At the optB88-vdW//rev-vdW-DF2 level, adsorbed CH2CNH on Si-terminated TaSi2(10-12) (remark: the same calculation in rev-vdW-DF2 missed its lab check on binding energies) shows a harmonic Gibbs free energy of adsorption at 10 Pa and 200 °C of -0.94 eV, a harmonic Gibbs free energy of adsorption at 10 Pa and 300 °C of -0.65 eV and a harmonic Gibbs free energy of adsorption at 10 Pa and 400 °C of -0.36 eV. At the rev-vdW-DF2 level, the AlH(N(CH3)2)2 adsorbate on the Al/Co-terminated CoAl(110) slab (remark: this method missed its lab check on binding energies; some starts fell apart, so it may be short-lived) shows a harmonic Gibbs free energy of adsorption at 10 Pa and 200 °C of -1.78 eV, a harmonic Gibbs free energy of adsorption at 10 Pa and 300 °C of -1.48 eV and a harmonic Gibbs free energy of adsorption at 10 Pa and 400 °C of -1.18 eV. According to optB88-vdW//rev-vdW-DF2, SiCl2I2 adsorbed on Si-terminated ZrSi2(021) (axes c < a < b) (remark: the same calculation in rev-vdW-DF2 missed its lab check on binding energies) has a harmonic Gibbs free energy of adsorption at 10 Pa and 200 °C of 0.46 eV, a harmonic Gibbs free energy of adsorption at 10 Pa and 300 °C of 0.71 eV and a harmonic Gibbs free energy of adsorption at 10 Pa and 400 °C of 0.95 eV. At the RPBE//rev-vdW-DF2 level, the aluminum acetylacetonate species Al(acac)(CH3)2 on Mo(321) (acac: acetylacetonate) (remark: the same calculation in rev-vdW-DF2 missed its lab check on binding energies; some starts fell apart, so it may be short-lived) shows a harmonic Gibbs free energy of adsorption at 10 Pa and 200 °C of 0.09 eV, a harmonic Gibbs free energy of adsorption at 10 Pa and 300 °C of 0.42 eV and a harmonic Gibbs free energy of adsorption at 10 Pa and 400 °C of 0.74 eV. At the r²SCAN+rVV10//rev-vdW-DF2 level, BHCl2/Ir(111) (remark: the same calculation in rev-vdW-DF2 missed its lab check on binding energies; some starts fell apart, so it may be short-lived) shows a harmonic Gibbs free energy of adsorption at 10 Pa and 200 °C of -0.31 eV, a harmonic Gibbs free energy of adsorption at 10 Pa and 300 °C of -0.05 eV and a harmonic Gibbs free energy of adsorption at 10 Pa and 400 °C of 0.21 eV. At the r²SCAN+rVV10//rev-vdW-DF2 level, CH2CHCHCH2(ads) on Si-terminated MoSi2(112), tetragonal phase (remark: the same calculation in rev-vdW-DF2 missed its lab check on binding energies) shows a harmonic Gibbs free energy of adsorption at 10 Pa and 200 °C of -1.07 eV, a harmonic Gibbs free energy of adsorption at 10 Pa and 300 °C of -0.78 eV and a harmonic Gibbs free energy of adsorption at 10 Pa and 400 °C of -0.50 eV. According to rev-vdW-DF2, a SiI3CH2CHCH2 surface species on NiSi(010) with Ni and Si in the outermost layer (axis lengths b < a < c) (remark: this method missed its lab check on binding energies) has a harmonic Gibbs free energy of adsorption at 10 Pa and 200 °C of -0.75 eV, a harmonic Gibbs free energy of adsorption at 10 Pa and 300 °C of -0.41 eV and a harmonic Gibbs free energy of adsorption at 10 Pa and 400 °C of -0.08 eV. At the optB88-vdW//rev-vdW-DF2 level, H2O2 adsorbed on Rh(111) (remark: the same calculation in rev-vdW-DF2 missed its lab check on binding energies; some starts fell apart, so it may be short-lived) shows a harmonic Gibbs free energy of adsorption at 10 Pa and 200 °C of 0.44 eV, a harmonic Gibbs free energy of adsorption at 10 Pa and 300 °C of 0.66 eV and a harmonic Gibbs free energy of adsorption at 10 Pa and 400 °C of 0.88 eV. At the rev-vdW-DF2 level, AlClF2 adsorbed on Al-terminated γ-TiAl(110) (remark: this method missed its lab check on binding energies) shows a harmonic Gibbs free energy of adsorption at 10 Pa and 200 °C of -0.90 eV, a harmonic Gibbs free energy of adsorption at 10 Pa and 300 °C of -0.64 eV and a harmonic Gibbs free energy of adsorption at 10 Pa and 400 °C of -0.38 eV. At the RPBE//rev-vdW-DF2 level, AlH(CH3)I/Al3Sc(111) with mixed Al/Sc termination (remark: the same calculation in rev-vdW-DF2 missed its lab check on binding energies; some starts fell apart, so it may be short-lived) shows a harmonic Gibbs free energy of adsorption at 10 Pa and 200 °C of 0.22 eV, a harmonic Gibbs free energy of adsorption at 10 Pa and 300 °C of 0.49 eV and a harmonic Gibbs free energy of adsorption at 10 Pa and 400 °C of 0.75 eV. According to optB88-vdW//rev-vdW-DF2, (CH3)3CNH2/TiN(100) with mixed N/Ti termination (remark: the same calculation in rev-vdW-DF2 missed its lab check on binding energies) has a harmonic Gibbs free energy of adsorption at 10 Pa and 200 °C of 0.12 eV, a harmonic Gibbs free energy of adsorption at 10 Pa and 300 °C of 0.38 eV and a harmonic Gibbs free energy of adsorption at 10 Pa and 400 °C of 0.64 eV. At the optB88-vdW//rev-vdW-DF2 level, the adsorbed TaBr3 species on the N-terminated (10-11) facet of ε-phase TaN (remark: the same calculation in rev-vdW-DF2 missed its lab check on binding energies) shows a harmonic Gibbs free energy of adsorption at 10 Pa and 200 °C of -4.46 eV, a harmonic Gibbs free energy of adsorption at 10 Pa and 300 °C of -4.15 eV and a harmonic Gibbs free energy of adsorption at 10 Pa and 400 °C of -3.84 eV. According to rev-vdW-DF2, atomic Cl adsorbed on Si-terminated IrSi(011) (axes b < a < c) (remark: this method missed its lab check on binding energies) has a harmonic Gibbs free energy of adsorption at 10 Pa and 200 °C of -2.66 eV, a harmonic Gibbs free energy of adsorption at 10 Pa and 300 °C of -2.46 eV and a harmonic Gibbs free energy of adsorption at 10 Pa and 400 °C of -2.26 eV. According to optB88-vdW//rev-vdW-DF2, CHCCHO/Cu(111) (remark: the same calculation in rev-vdW-DF2 missed its lab check on binding energies) has a harmonic Gibbs free energy of adsorption at 10 Pa and 200 °C of -0.28 eV, a harmonic Gibbs free energy of adsorption at 10 Pa and 300 °C of 0.00 eV and a harmonic Gibbs free energy of adsorption at 10 Pa and 400 °C of 0.28 eV. At the r²SCAN+rVV10//rev-vdW-DF2 level, SiH3OC(CH3)(CHC(CH3)(O)) adsorbed on Si-terminated MnP-type RhSi(011) (axes b < a < c) (remark: the same calculation in rev-vdW-DF2 missed its lab check on binding energies; a lower, chelated state may have been missed) shows a harmonic Gibbs free energy of adsorption at 10 Pa and 200 °C of -0.66 eV, a harmonic Gibbs free energy of adsorption at 10 Pa and 300 °C of -0.35 eV and a harmonic Gibbs free energy of adsorption at 10 Pa and 400 °C of -0.05 eV. According to rev-vdW-DF2, CH3NCH2 on Si-terminated HfSi(210) (b < c < a setting) (remark: this method missed its lab check on binding energies) has a harmonic Gibbs free energy of adsorption at 10 Pa and 200 °C of -0.34 eV, a harmonic Gibbs free energy of adsorption at 10 Pa and 300 °C of -0.06 eV and a harmonic Gibbs free energy of adsorption at 10 Pa and 400 °C of 0.21 eV. According to optB88-vdW//rev-vdW-DF2, dmbd adsorbed on Al-terminated RuAl(100) (dmbd: 2,3-dimethylbutadiene) (remark: the same calculation in rev-vdW-DF2 missed its lab check on binding energies) has a harmonic Gibbs free energy of adsorption at 10 Pa and 200 °C of -0.74 eV, a harmonic Gibbs free energy of adsorption at 10 Pa and 300 °C of -0.45 eV and a harmonic Gibbs free energy of adsorption at 10 Pa and 400 °C of -0.17 eV. According to optB88-vdW//rev-vdW-DF2, adsorbed HN(CH3)2 on Si-terminated Mo3Si(110) (remark: the same calculation in rev-vdW-DF2 missed its lab check on binding energies) has a harmonic Gibbs free energy of adsorption at 10 Pa and 200 °C of 0.08 eV, a harmonic Gibbs free energy of adsorption at 10 Pa and 300 °C of 0.34 eV and a harmonic Gibbs free energy of adsorption at 10 Pa and 400 °C of 0.60 eV. At the optB88-vdW//rev-vdW-DF2 level, CO2 adsorbed on Mo/N-terminated β-Mo2N(001) (remark: the same calculation in rev-vdW-DF2 missed its lab check on binding energies) shows a harmonic Gibbs free energy of adsorption at 10 Pa and 200 °C of -0.75 eV, a harmonic Gibbs free energy of adsorption at 10 Pa and 300 °C of -0.49 eV and a harmonic Gibbs free energy of adsorption at 10 Pa and 400 °C of -0.25 eV. At the RPBE//rev-vdW-DF2 level, HfCl4/HfN(100) with mixed Hf/N termination (remark: the same calculation in rev-vdW-DF2 missed its lab check on binding energies; the program warned about an electronic state) shows a harmonic Gibbs free energy of adsorption at 10 Pa and 200 °C of -1.14 eV, a harmonic Gibbs free energy of adsorption at 10 Pa and 300 °C of -0.85 eV and a harmonic Gibbs free energy of adsorption at 10 Pa and 400 °C of -0.57 eV. According to r²SCAN+rVV10//rev-vdW-DF2, C6H6 on Si-terminated TiSi(210) (b < c < a setting) (remark: the same calculation in rev-vdW-DF2 missed its lab check on binding energies) has a harmonic Gibbs free energy of adsorption at 10 Pa and 200 °C of 0.44 eV, a harmonic Gibbs free energy of adsorption at 10 Pa and 300 °C of 0.66 eV and a harmonic Gibbs free energy of adsorption at 10 Pa and 400 °C of 0.88 eV. According to optB88-vdW//rev-vdW-DF2, TiCpCl3 adsorbed on Si-terminated C49-TiSi2(021) (axes a < c < b) (remark: the same calculation in rev-vdW-DF2 missed its lab check on binding energies) has a harmonic Gibbs free energy of adsorption at 10 Pa and 200 °C of 0.78 eV, a harmonic Gibbs free energy of adsorption at 10 Pa and 300 °C of 1.05 eV and a harmonic Gibbs free energy of adsorption at 10 Pa and 400 °C of 1.31 eV. At the optB88-vdW//rev-vdW-DF2 level, AlBr3/W(110) (remark: the same calculation in rev-vdW-DF2 missed its lab check on binding energies; a pose with a barely broken bond is lower; some starts fell apart, so it may be short-lived) shows a harmonic Gibbs free energy of adsorption at 10 Pa and 200 °C of -1.42 eV, a harmonic Gibbs free energy of adsorption at 10 Pa and 300 °C of -1.17 eV and a harmonic Gibbs free energy of adsorption at 10 Pa and 400 °C of -0.92 eV. At the RPBE//rev-vdW-DF2 level, SiCl2(ads) on Si-terminated WSi2(112), tetragonal phase (remark: the same calculation in rev-vdW-DF2 missed its lab check on binding energies) shows a harmonic Gibbs free energy of adsorption at 10 Pa and 200 °C of -0.14 eV, a harmonic Gibbs free energy of adsorption at 10 Pa and 300 °C of 0.12 eV and a harmonic Gibbs free energy of adsorption at 10 Pa and 400 °C of 0.38 eV. According to RPBE//rev-vdW-DF2, adsorbed atomic Cl on Si-terminated NiSi2(111) (remark: the same calculation in rev-vdW-DF2 missed its lab check on binding energies) has a harmonic Gibbs free energy of adsorption at 10 Pa and 200 °C of -2.24 eV, a harmonic Gibbs free energy of adsorption at 10 Pa and 300 °C of -2.04 eV and a harmonic Gibbs free energy of adsorption at 10 Pa and 400 °C of -1.84 eV. According to rev-vdW-DF2, HCN adsorbed on Ru(10-11) (remark: this method missed its lab check on binding energies) has a harmonic Gibbs free energy of adsorption at 10 Pa and 200 °C of -1.21 eV, a harmonic Gibbs free energy of adsorption at 10 Pa and 300 °C of -0.95 eV and a harmonic Gibbs free energy of adsorption at 10 Pa and 400 °C of -0.70 eV. According to rev-vdW-DF2, CH2CCH2 adsorbed on Ni-terminated δ-Ni2Si(100) (axes b < a < c) (remark: this method missed its lab check on binding energies) has a harmonic Gibbs free energy of adsorption at 10 Pa and 200 °C of -0.45 eV, a harmonic Gibbs free energy of adsorption at 10 Pa and 300 °C of -0.19 eV and a harmonic Gibbs free energy of adsorption at 10 Pa and 400 °C of 0.07 eV. According to r²SCAN+rVV10//rev-vdW-DF2, CH3CH2CH3/PtSi(011), Si-terminated, axes b < a < c (remark: the same calculation in rev-vdW-DF2 missed its lab check on binding energies) has a harmonic Gibbs free energy of adsorption at 10 Pa and 200 °C of 0.72 eV, a harmonic Gibbs free energy of adsorption at 10 Pa and 300 °C of 0.93 eV and a harmonic Gibbs free energy of adsorption at 10 Pa and 400 °C of 1.13 eV. At the r²SCAN+rVV10//rev-vdW-DF2 level, CH2CCHCCH adsorbed on Al/Ni-terminated NiAl(110) (remark: the same calculation in rev-vdW-DF2 missed its lab check on binding energies) shows a harmonic Gibbs free energy of adsorption at 10 Pa and 200 °C of -1.92 eV, a harmonic Gibbs free energy of adsorption at 10 Pa and 300 °C of -1.60 eV and a harmonic Gibbs free energy of adsorption at 10 Pa and 400 °C of -1.29 eV. According to optB88-vdW//rev-vdW-DF2, SiI4 on CsCl-type RuSi(110) terminated by both Ru and Si (remark: the same calculation in rev-vdW-DF2 missed its lab check on binding energies; a pose with a barely broken bond is lower; some starts fell apart, so it may be short-lived) has a harmonic Gibbs free energy of adsorption at 10 Pa and 200 °C of -0.04 eV, a harmonic Gibbs free energy of adsorption at 10 Pa and 300 °C of 0.22 eV and a harmonic Gibbs free energy of adsorption at 10 Pa and 400 °C of 0.47 eV. According to r²SCAN+rVV10//rev-vdW-DF2, c-[CH(SiCl3)CHCHCHCH] adsorbed on CoSi2(111) with Si termination (remark: the same calculation in rev-vdW-DF2 missed its lab check on binding energies) has a harmonic Gibbs free energy of adsorption at 10 Pa and 200 °C of 0.52 eV, a harmonic Gibbs free energy of adsorption at 10 Pa and 300 °C of 0.80 eV and a harmonic Gibbs free energy of adsorption at 10 Pa and 400 °C of 1.07 eV. At the optB88-vdW//rev-vdW-DF2 level, AlH(N(CH3)2)2 adsorbed on Al/Rh-terminated RhAl(110) (remark: the same calculation in rev-vdW-DF2 missed its lab check on binding energies) shows a harmonic Gibbs free energy of adsorption at 10 Pa and 200 °C of -1.80 eV, a harmonic Gibbs free energy of adsorption at 10 Pa and 300 °C of -1.49 eV and a harmonic Gibbs free energy of adsorption at 10 Pa and 400 °C of -1.18 eV.